compound	system	functional	remark	result
dried non-crystalline SiO2 with strained, surface-exposed Si and free OH at an areal density of 1.4 nm⁻²	C atom (bonded to 3 H and N; one of 3 alike) of intact adsorbed NMe3, at a coverage of 0.69/nm²	r²SCAN ΔSCF on r²SCAN+rVV10 geometries	its lab check passed, but had no case like this; one small patch, and a learned potential made the glass; the surface is metastable, as it has a lower form	C 1s binding energy (referenced to the vacuum level of the adsorbate-free surface, calibrated to one measured line) 292.37 eV
clean Ru(0001) surface	C atom (in C11H13Hf; bonded to H, 2 C and Hf, and to Ru of the surface; one of 2 alike) of reacted HfCp2Me2 (split into C11H13Hf (on Ru) and CH3 (on Ru)), at a coverage of 0.99/nm²	PBEsol ΔSCF on r²SCAN+rVV10 geometries	its lab check passed, but had no case like this; other products may be lower	C 1s binding energy (referenced to the Fermi level, calibrated to one measured line) 284.65 eV
clean α-Al2O3(0001)	C atom (bonded to 3 H and C; one of 4 alike) of intact adsorbed Si(OEt)4, at a coverage of 0.73/nm²	PBEsol ΔSCF on r²SCAN+rVV10 geometries	its lab check passed, but had no case like this	C 1s binding energy (referenced to the vacuum level of the adsorbate-free surface, calibrated to one measured line) 291.08 eV
hydroxylated monoclinic HfO2(-111) surface (2.3 terminal OH/nm², 2.3 bridging OH/nm²)	C atom (in C3H5O2; bonded to 2 H and 2 C) of reacted EtCOOH (split into C3H5O2 (on Hf) and H (on O)), at a coverage of 0.76/nm²	PBEsol ΔSCF on r²SCAN+rVV10 geometries	its lab check passed, but had no case like this; other products may be lower	C 1s binding energy (referenced to the vacuum level of the adsorbate-free surface, calibrated to one measured line) 290.56 eV
clean Mo(110) surface	C atom (bonded to O and 2 C, and to Mo of the surface; C-O 1.41 Å, C-C 1.47 to 1.51 Å, C-surface Mo 2.22 Å) of intact adsorbed hexafluoroacetylacetone (enol), at a coverage of 0.89/nm²	RPBE ΔSCF on r²SCAN+rVV10 geometries	its lab check passed, but had no case like this	C 1s binding energy (referenced to the Fermi level, calibrated to one measured line) 285.43 eV